Computed values

## LaNiI (P-3m1)
r2SCAN+rVV10 results
density: 6.12 g/cm³
energy above competing phases: 31 meV/atom
cohesive energy: 4.49 eV/atom

## Sc3Cu4Si4 (Immm)
r2SCAN results
density: 5.08 g/cm³
energy above competing phases: -34 meV/atom
cohesive energy: 4.86 eV/atom
states at Fermi level: 0.20 per eV per atom

## Ni2Ir13 (P-1, No. 2)
r2SCAN results
density: 20.99 g/cm³
energy above competing phases: 18 meV/atom
cohesive energy: 6.78 eV/atom
states at Fermi level: 0.97 per eV per atom

## Hf20V20C30F (C2/m, No. 12), no spin
r2SCAN results
density: 9.71 g/cm³
cohesive energy: 7.20 eV/atom
states at Fermi level: 0.374 per eV per atom

## CsTl3Bi2 (C2/m, No. 12)
r2SCAN+rVV10 results
density: 8.93 g/cm³
energy above competing phases: 15 meV/atom
cohesive energy: 2.36 eV/atom
states at Fermi level: 0.36 per eV per atom

## Mg4Ni5Sb4 (R3m, No. 160)
r2SCAN+rVV10 results
density: 6.64 g/cm³
energy above competing phases: 27 meV/atom
cohesive energy: 3.68 eV/atom
states at Fermi level: 0.44 per eV per atom

## Hg8Cd7IrTe8Se8 (P1, No. 1)
r2SCAN+rVV10 results
density: 7.07 g/cm³
energy above competing phases: 129 meV/atom
cohesive energy: 2.31 eV/atom
states at Fermi level: 0.01 per eV per atom

## Sr2NiZn (R3m, No. 160)
r2SCAN+rVV10 results
density: 4.04 g/cm³
energy above competing phases: 7 meV/atom
cohesive energy: 2.75 eV/atom
states at Fermi level: 0.62 per eV per atom

## UMn (Fd-3m)
r2SCAN results
density: 14.54 g/cm³
energy above competing phases: -112 meV/atom
cohesive energy: 4.46 eV/atom
states at Fermi level: 0.63 per eV per atom

## Ag2ZnGeTeS3 (Cm, No. 8)
r2SCAN+rVV10 results
density: 5.22 g/cm³
energy above competing phases: 70 meV/atom
cohesive energy: 3.33 eV/atom

## Bi5O4F7 (Aea2)
r2SCAN results
density: 8.72 g/cm³
energy above competing phases: 34 meV/atom
cohesive energy: 3.90 eV/atom

## hexagonal chromium disilicide
r2SCAN results
density: 5.17 g/cm³
energy above competing phases: 21 meV/atom
cohesive energy: 4.52 eV/atom
experiment: density 4910 kg/m³ (C40)

## ZrNb2N4 (Cmcm, No. 63)
r2SCAN results
density: 7.04 g/cm³
energy above competing phases: 34 meV/atom
cohesive energy: 6.75 eV/atom
states at Fermi level: 0.46 per eV per atom

## Zr8Al32C32O (P3m1, No. 156), no spin
r2SCAN results
density: 3.85 g/cm³
cohesive energy: 5.95 eV/atom
states at Fermi level: 0.242 per eV per atom

## CuInGeS4 (I-4)
r2SCAN+rVV10 results
density: 4.25 g/cm³
energy above competing phases: 5 meV/atom
cohesive energy: 3.85 eV/atom
experiment: CuInGeS4 (tetragonal): density 4.0777 g/cm³ (calculated from lattice parameters, X-ray)

## In12V3ReO28 (Imm2, No. 44)
r2SCAN results
density: 6.75 g/cm³
energy above competing phases: 68 meV/atom
cohesive energy: 4.90 eV/atom

## Al2Ti5N3 (R-3m, No. 166)
r2SCAN results
density: 4.51 g/cm³
energy above competing phases: 9 meV/atom
cohesive energy: 5.92 eV/atom
states at Fermi level: 0.53 per eV per atom

## HfZr4N4 (I4/m, No. 87)
r2SCAN+rVV10 results
density: 8.35 g/cm³
energy above competing phases: 28 meV/atom
cohesive energy: 7.35 eV/atom
states at Fermi level: 0.45 per eV per atom

## Ce6TaO12 (R-3, No. 148)
r2SCAN results
density: 6.98 g/cm³
energy above competing phases: -16 meV/atom
cohesive energy: 7.15 eV/atom
states at Fermi level: 0.92 per eV per atom

## LiZr3Te6 (P-3m1, No. 164)
optB86b-vdW results
density: 6.26 g/cm³
energy above competing phases: 9 meV/atom
states at Fermi level: 0.37 per eV per atom

## BaTa6O16 (Amm2, No. 38)
r2SCAN results
density: 8.14 g/cm³
energy above competing phases: 7 meV/atom
cohesive energy: 7.30 eV/atom

## HfAl2Ge (I-4m2, No. 119)
r2SCAN results
density: 7.57 g/cm³
energy above competing phases: 72 meV/atom
cohesive energy: 4.70 eV/atom
states at Fermi level: 0.21 per eV per atom

## ZrRh2Cu (P4/mmm, No. 123)
r2SCAN results
density: 10.14 g/cm³
energy above competing phases: -31 meV/atom
cohesive energy: 5.75 eV/atom
states at Fermi level: 0.71 per eV per atom

## Ag8Hg8FeSb7Se16 (P1)
r2SCAN+rVV10 results
density: 7.63 g/cm³
energy above competing phases: 61 meV/atom
cohesive energy: 2.62 eV/atom
states at Fermi level: 0.01 per eV per atom

## hcp Co (P63/mmc)
r2SCAN results
density: 9.21 g/cm³
energy above competing phases: 34 meV/atom
cohesive energy: 4.70 eV/atom
states at Fermi level: 0.79 per eV per atom
experiment: density 8.8 g/cm³ (hexagonal, 293 K), cohesive energy 424.7 kJ/mol (enthalpy of atomisation)

## NpZnGe2 (P4/mmm)
r2SCAN results
density: 9.70 g/cm³
energy above competing phases: 56 meV/atom
cohesive energy: 3.75 eV/atom
states at Fermi level: 0.52 per eV per atom

## CaPdAl (Pbcm)
r2SCAN results
density: 4.61 g/cm³
energy above competing phases: -6 meV/atom
cohesive energy: 4.01 eV/atom
states at Fermi level: 0.38 per eV per atom

## CaBi2O4 (C2/c, No. 15)
r2SCAN results
density: 7.01 g/cm³
energy above competing phases: -13 meV/atom
cohesive energy: 4.45 eV/atom

## Ni2Se (Cmcm, No. 63)
r2SCAN+rVV10 results
density: 7.08 g/cm³
energy above competing phases: 64 meV/atom
cohesive energy: 4.36 eV/atom
states at Fermi level: 0.68 per eV per atom

## tetrafluorogermane (GeF4) (I-43m, No. 217)
optB86b-vdW results
density: 3.04 g/cm³
energy above competing phases: -526 meV/atom
experiment: density 3.148 g/cm³ (solid)

## CdI2-type hafnium(IV) selenide, no spin
r2SCAN+rVV10 results
density: 7.38 g/cm³
cohesive energy: 5.58 eV/atom
experiment: HfSe2 (P-3m1): density 7.46 g/cm³

## Yb2AlSi2 (P4/mbm)
r2SCAN results
density: 7.15 g/cm³
energy above competing phases: -24 meV/atom
cohesive energy: 4.05 eV/atom
states at Fermi level: 0.92 per eV per atom